DFT results

crystal; space group; theory; mean Bader charge (Ti) [e]; mean Bader charge (Ga) [e]; mean Bader charge (Sb) [e]
Ti5GaSb3; P63/mcm; r²SCAN; 1.09; -1.02; -1.48